Calculated properties

* rhombohedral TlLaTe2 (R-3m, No. 166): r2SCAN+rVV10 total magnetic moment per atom 0.0 Bohr magnetons per atom
* cubic K16LiCaV8Mn6H48 (Fm-3m, No. 225): r2SCAN+rVV10 volume per atom 12 Å³/atom
* cubic GaB (Im-3, No. 204): DFT-r2SCAN calculated electronic band gap 0.0 eV
* MgHf3Mo (P3): DFT-r2SCAN formation energy from the elements 0.0 eV per atom